DFT results

crystal; symmetry; case; functional; result
MgN2Zr; Pnma; Li on the Mg site (Li_Mg), 1 out of 8; r2SCAN meta-GGA; "cell length a 6.437 angstrom; unit-cell parameter b 4.434 angstrom; lattice constant c 7.443 angstrom; mean dopant–neighbour distance over the 5 closest atoms 2.264 angstrom; relative change in volume per atom -0.018 %"
hafnium trisulfide; P2_1/m; Al on the S site (Al_S) (site 2 of 3), 1 out of 24; r²SCAN+D3(BJ); "cell length a 4.970 angstrom; unit-cell parameter b 3.591 angstrom; lattice constant c 8.867 angstrom; mean separation between the doped site and its nearest neighbour (NN) 2.190 angstrom; relative change in volume per atom -3.152 %"
MoTa2W4; R-3m; -; r2SCAN meta-GGA; "cell length a 4.507 angstrom; lattice constant c 19.53 angstrom"
Nb6CrGa2; P31m; -; r2SCAN meta-GGA; "cell length a 7.260 angstrom; lattice constant c 3.316 angstrom"
CrCu2Ni5; I4/mmm; Co on the Cr site (Co_Cr), 1 out of 4; r2SCAN meta-GGA; "cell length a 3.538 angstrom; lattice constant c 13.96 angstrom; mean dopant–neighbour distance over the 12 closest atoms 2.463 angstrom; relative change in volume per atom -0.149 %"
Pb3Sn2S2Se3; R3m; Br substituting for S (next to 6 Pb), 25% Br; r2SCAN meta-GGA; "cell length a 4.271 angstrom; lattice constant c 53.90 angstrom; mean dopant–neighbour distance over the 6 closest atoms 3.331 angstrom; relative change in volume per atom 3.344 %"
FH3K4; Pm-3m; S on the F site (S_F), 1 out of 4; r2SCAN meta-GGA; "cell length a 5.647 angstrom; mean dopant–neighbour distance over the 6 closest atoms 3.039 angstrom; relative change in volume per atom 6.323 %"
Mo2TaW; -; (010) slab, ~9 Å thick, indexed on the ordered crystal's axes; DFT (PBEsol); "cell length a 3.169 angstrom; unit-cell parameter b 8.935 angstrom; nearest-neighbor distance averaged over all atoms 2.683 angstrom; vertical height h between the lowest and highest atoms 6.762 angstrom"